Formula & Case & Functional & Shortest adsorbate–surface P–Cu distance [angstrom] \\
\hline
PH$_{3}$/Cu(110), clean surface & non-dissociative adsorption, θ = 0.93 nm⁻² & RPBE & 2.26 \\